{"compound": "S in place of one Ir atom 3.8 Å below the Ir(100) surface", "method": "r2SCAN+rVV10 on rescaled rev-vdW-DF2 geometries", "remark": "the same calculation in rev-vdW-DF2 missed its lab check on pure metals; the real surface reconstructs, unlike this one", "substitution energy (S taken from gaseous H2S minus H2, Ir returned to solid Ir) [eV]": 2.76}
{"compound": "O_Ni in NiSi(010) (Ni/Si-terminated, site depth 5.0 Å)", "system": "b < a < c setting, O relaxes off-site", "method": "rev-vdW-DF2", "remark": "this method missed its lab check on pure metals", "substitution energy (O taken from gaseous H2O minus H2, Ni returned to ferromagnetic solid Ni) [eV]": 2.17}
{"compound": "Br in place of one Mo atom 3.0 Å below the Mo(100) surface", "method": "RPBE on rescaled rev-vdW-DF2 geometries", "remark": "the same calculation in rev-vdW-DF2 missed its lab check on pure metals", "substitution energy (Br taken from gaseous HBr minus ½ H2, Mo returned to solid Mo) [eV]": 3.92, "segregation energy (from the like site 4.6 Å deep, negative if this site is favored) [eV]": -0.70}
{"compound": "single Ir-for-Al substitution in the surface plane of Al3Sc(111) with mixed Al/Sc termination", "method": "BEEF-vdW on rescaled rev-vdW-DF2 geometries", "remark": "the same calculation in rev-vdW-DF2 missed its lab check on pure metals", "substitution energy (Ir taken from solid Ir, Al returned to solid Al) [eV]": -0.55, "segregation energy (from the like site 4.9 Å deep, negative if this site is favored) [eV]": 0.39}
{"compound": "one Ag atom replacing one Si atom 0.5 Å under the Si-terminated (112) face of MoSi2 in its tetragonal form", "method": "RPBE on rescaled rev-vdW-DF2 geometries", "remark": "the same calculation in rev-vdW-DF2 missed its lab check on pure metals", "substitution energy (Ag taken from solid Ag, Si returned to solid Si) [eV]": 0.48, "segregation energy (from the like site 4.4 Å deep, negative if this site is favored) [eV]": -2.58}
{"compound": "Mg in place of one Rh atom 5.2 Å below the Rh(110) surface", "method": "r2SCAN+rVV10 on rescaled rev-vdW-DF2 geometries", "remark": "the same calculation in rev-vdW-DF2 missed its lab check on pure metals", "substitution energy (Mg taken from solid Mg, Rh returned to solid Rh) [eV]": -0.83}
{"compound": "W in place of one Si atom 3.1 Å below the Si-terminated PtSi(011) surface", "system": "axes b < a < c, W relaxes off the site", "method": "rev-vdW-DF2", "remark": "this method missed its lab check on pure metals; a host atom moved far off its site", "substitution energy (W taken from solid W, Si returned to solid Si) [eV]": 3.12, "segregation energy (from the like site 5.1 Å deep, negative if this site is favored) [eV]": -0.45}
{"compound": "I_Si defect in the topmost plane of the Si-terminated (111) surface of CoSi2", "system": "I displaced from the lattice site after relaxation", "method": "BEEF-vdW on rescaled rev-vdW-DF2 geometries", "remark": "the same calculation in rev-vdW-DF2 missed its lab check on pure metals; the thin clean slab is slightly more stable with its upper planes slid", "substitution energy (I taken from gaseous HI minus ½ H2, Si returned to solid Si) [eV]": -0.66, "segregation energy (from the like site 6.1 Å deep, negative if this site is favored) [eV]": -4.29}
{"compound": "one Br atom filling a monovacancy 3.7 Å beneath the Cu(110) surface", "method": "RPBE on rescaled rev-vdW-DF2 geometries", "remark": "the same calculation in rev-vdW-DF2 missed its lab check on pure metals", "substitution energy (Br taken from gaseous HBr minus ½ H2, Cu returned to solid Cu) [eV]": 2.64}
{"compound": "Al in place of one Si atom in the top plane of the Si/Ti-terminated C54-TiSi2(131) surface", "system": "axes chosen so that a < b < c", "method": "RPBE on rescaled rev-vdW-DF2 geometries", "remark": "the same calculation in rev-vdW-DF2 missed its lab check on pure metals", "substitution energy (Al taken from solid Al, Si returned to solid Si) [eV]": 0.32, "segregation energy (from the like site 4.6 Å deep, negative if this site is favored) [eV]": -0.07}
{"compound": "Ag in place of one Co atom 2.1 Å below the Al/Co-terminated CoAl(110) surface", "method": "rev-vdW-DF2", "remark": "this method missed its lab check on pure metals; run without spin, though it may be magnetic", "substitution energy (Ag taken from solid Ag, Co returned to ferromagnetic solid Co) [eV]": 1.37, "segregation energy (from the like site 4.1 Å deep, negative if this site is favored) [eV]": -0.58}
{"compound": "Cu in place of one Ni atom 3.8 Å below the Si-terminated NiSi2(111) surface", "method": "r2SCAN+rVV10 on rescaled rev-vdW-DF2 geometries", "remark": "the same calculation in rev-vdW-DF2 missed its lab check on pure metals", "substitution energy (Cu taken from solid Cu, Ni returned to ferromagnetic solid Ni) [eV]": 2.06}